DFT results

WC predicts that tetragonal Au3Ca2Sr(101) surface (P4/mmm, No. 123) (t_film = 13.8 Å) has a surface energy of 1.15 J/m2.
SevenNet-l3i5 (machine-learned potential) predicts that tetragonal Ir2Ti2Y(100) surface (I4/mmm, No. 139) (t_film = 4.2 Å) has a surface energy of 1.27 J/m2.
r2SCAN+rVV10 predicts that tetragonal CrNa3O4(100) surface (I-42m, No. 121) (t_film = 12.5 Å) (remark: doubtful: it includes the strain energy of another functional's geometry) has a surface energy of 0.78 J/m2.
PBEsol gives tetragonal Zr2HfC3(001) surface (I4/mmm, No. 139) (t_film = 13.9 Å) a surface energy of 1.78 J/m2.
PET-OMAD-S (machine-learned potential) predicts that tetragonal RuZr4(110) surface (I4/m, No. 87) (t_film = 11.0 Å) has a surface energy of 1.67 J/m2.
r²SCAN gives the (001) surface of CsHg2GaTe4 (I222) (9.4 Å film) a surface energy of 0.12 J/m2.
HSE06 gives rhombohedral TlVF2(11-20) surface (R-3m, No. 166) (t_film = 6.5 Å) (remark: doubtful: it includes the strain energy of another functional's geometry) a surface energy of 0.61 J/m2.
MACE-MPA-0 (machine-learned potential) gives the (110) face of galena (PbS) (Fm-3m, No. 225) (t_film = 12.5 Å) a surface energy of 0.24 J/m2.
r2SCAN-L gives the (110) surface of CaZn3Ge2 (C2/m) (7.8 Å film) (remark: doubtful: it includes the strain energy of another functional's geometry) a surface energy of 0.67 J/m2.
PBEsol gives tetragonal W4Ta(100) surface (I4/m, No. 87) (t_film = 17.8 Å) a surface energy of 3.93 J/m2.
r2SCAN+SOC gives tetragonal Ir2TaTi(110) surface (P4/mmm, No. 123) (t_film = 10.2 Å) (remark: doubtful: it includes the strain energy of another functional's geometry) a surface energy of 2.65 J/m2.
MACE-MPA-0+D3(BJ) (machine-learned potential) gives rhombohedral Zn4KP3(11-20) surface (R-3m, No. 166) (t_film = 10.0 Å) a surface energy of 0.76 J/m2.
HSE06 gives the (100) surface of Au3Ag2In (Pmmn) (9.6 Å film) (remark: doubtful: it includes the strain energy of another functional's geometry) a surface energy of 0.73 J/m2.
PBEsol gives orthorhombic PtZrGe(001) surface (Pnma, No. 62) (t_film = 7.7 Å) a surface energy of 2.27 J/m2.
r²SCAN gives orthorhombic IrLaCa2(010) surface (Pnma, No. 62) (t_film = 9.6 Å) a surface energy of 0.57 J/m2.
PBEsol+D3(BJ) gives the (100) surface of SrCaGe (P4/nmm) (17.1 Å film) (remark: doubtful: it includes the strain energy of another functional's geometry) a surface energy of 0.89 J/m2.